1. ZnAlSbTe in Pmm2, wavelength: 248: HSE06 with independent particles, at long wavelengths zero-frequency refractive index n(0) from HSE06 bands in the IPA 2.89, zero-frequency IPA birefringence from the HSE06 band structure 0.017
2. MnLa2BaSeS4 in I4/mcm, no. 140, wavelength: 193: HSE06 with independent particles, at long wavelengths zero-frequency refractive index n(0) from HSE06 bands in the IPA 2.47, zero-frequency IPA birefringence from the HSE06 band structure 0.033
3. ZrHfO2S2 in P4mm, no. 99, wavelength: 193: HSE06 with independent particles, at long wavelengths zero-frequency refractive index n(0) from HSE06 bands in the IPA 2.78, zero-frequency IPA birefringence from the HSE06 band structure 0.061
4. ScNbO4 (scandium niobium oxide) in I41/a, no. 88, wavelength: 193: HSE06 with independent particles, at long wavelengths zero-frequency refractive index n(0) from HSE06 bands in the IPA 2.14, zero-frequency IPA birefringence from the HSE06 band structure 0.132
5. inverse trirutile WCr2O6, wavelength: 193: HSE06 with independent particles, at long wavelengths zero-frequency refractive index n(0) from HSE06 bands in the IPA 2.31, zero-frequency IPA birefringence from the HSE06 band structure 0.123
6. ThOS in P4/nmm, wavelength: 193: HSE06 with independent particles, at long wavelengths zero-frequency refractive index n(0) from HSE06 bands in the IPA 2.46, zero-frequency IPA birefringence from the HSE06 band structure 0.070
7. CoOs2P6 (cobalt osmium phosphide) in P-1, no. 2, wavelength: 248: HSE06 with independent particles, at long wavelengths zero-frequency refractive index n(0) from HSE06 bands in the IPA 3.80, zero-frequency IPA birefringence from the HSE06 band structure 0.108
8. MgHgS2 in R-3m, wavelength: 193: HSE06 with independent particles, at long wavelengths zero-frequency refractive index n(0) from HSE06 bands in the IPA 2.26, zero-frequency IPA birefringence from the HSE06 band structure 0.657
9. Zn2CaBa2As2F4 in I4/mmm, no. 139, wavelength: 193: HSE06 with independent particles, at long wavelengths zero-frequency refractive index n(0) from HSE06 bands in the IPA 2.41, zero-frequency IPA birefringence from the HSE06 band structure 0.163
10. Bi2O2S in Pnnm, no. 58, wavelength: 193: HSE06 with independent particles, at long wavelengths zero-frequency refractive index n(0) from HSE06 bands in the IPA 2.85, zero-frequency IPA birefringence from the HSE06 band structure 0.225
11. Pd2Rb4PoSe2S in Pmm2, no. 25, wavelength: 589: HSE06 with independent particles, at long wavelengths zero-frequency refractive index n(0) from HSE06 bands in the IPA 2.51, zero-frequency IPA birefringence from the HSE06 band structure 0.864
12. NaLaPt2O6 (sodium lanthanum platinum oxide) in Pmn21, no. 31, wavelength: 193: HSE06 with independent particles, at long wavelengths zero-frequency refractive index n(0) from HSE06 bands in the IPA 2.66, zero-frequency IPA birefringence from the HSE06 band structure 0.057